Relaxed structures from a DFT study of cleavage through a sheet of In on Si sites in the (001) plane of MoSi2 (I4/mmm); C11b structure, 2.44 In per nm² or 1 per 4 primitive cells of the plane, neutral cell, cut between atomic planes 1.33 Å apart, with Si outermost on both sides

They can include metastable forms, forms that only their symmetry keeps from distorting, and reference structures, such as a clean host or a free molecule. Many lattices were held, and may come from another functional. Learned potentials proposed many of the starting structures, and made any amorphous part.

A slab (1 In, 12 Mo and 23 Si atoms), relaxed in r2SCAN with the first 12 atoms held:
36
Lattice="6.4041 0 0 0 6.4041 0 0 0 22.9" pbc="T T F"
Si 1.602 1.6 10.159
Si 4.804 1.6 10.159
Si 1.602 4.802 10.159
Si 4.804 4.802 10.159
Mo 0.001 -0.001 11.446
Mo 3.203 -0.001 11.446
Mo 0.001 3.201 11.446
Mo 3.203 3.201 11.446
Si 1.602 1.6 12.734
Si 4.804 1.6 12.734
Si 1.602 4.802 12.734
Si 4.804 4.802 12.734
Si 0.001 -0.001 6.372
Si 3.203 -0.001 6.362
Si 0.001 3.201 6.362
Si 3.203 3.201 6.37
Mo 1.602 1.6 7.565
Mo 4.804 1.6 7.565
Mo 1.602 4.803 7.565
Mo 4.804 4.803 7.565
Si 0.001 -0.001 8.857
Si 3.203 -0.001 8.851
Si 0.001 3.201 8.851
Si 3.203 3.201 8.856
Si 3.203 -0.001 14.026
Si 0.001 3.201 14.026
Si 0.001 -0.001 14.05
Si 3.203 3.201 14.147
Mo 1.581 1.58 15.314
Mo 4.824 1.58 15.314
Mo 1.581 4.823 15.314
Mo 4.824 4.823 15.314
Si 3.203 -0.001 16.471
Si 0.001 3.201 16.471
Si 0.001 -0.001 16.552
In 3.203 3.201 17.579

A periodic cell of the crystal with a sheet of the guest (1 In, 12 Mo and 23 Si atoms), relaxed in r2SCAN with its height free:
36
Lattice="6.4041 0 0 0 6.4041 0 -1.601 -1.601 11.869" pbc="T T T"
Si 0.038 0.038 0.719
Si 3.164 0.038 0.719
Si 0.038 3.164 0.719
Si 3.164 3.164 0.718
Mo 1.602 1.602 2.008
Mo 4.802 1.602 1.995
Mo 1.602 4.802 1.995
Mo 4.802 4.802 2.077
Si -0.008 -0.008 3.303
Si 3.21 -0.007 3.305
Si -0.007 3.21 3.305
Si 3.21 3.21 3.305
Si 1.6 1.6 4.641
Si 4.804 1.6 4.637
Si 1.6 4.804 4.637
Si 4.804 4.804 4.646
Mo 0.002 0.002 5.917
Mo 3.2 0.002 5.923
Mo 0.002 3.2 5.923
Mo 3.2 3.2 5.938
Si 1.598 1.598 7.226
Si 4.806 1.598 7.224
Si 1.598 4.806 7.224
Si 4.807 4.807 7.224
Si 0 0 8.541
Si 3.202 0 8.559
Si 0 3.202 8.559
Si 3.202 3.202 8.556
Mo 1.558 1.558 9.832
Mo 4.846 1.558 9.831
Mo 1.558 4.846 9.831
Mo 4.846 4.846 9.831
Si 0.001 0.001 11.172
Si 3.202 0 11.175
Si 0 3.202 11.175
In 3.202 3.202 11.249
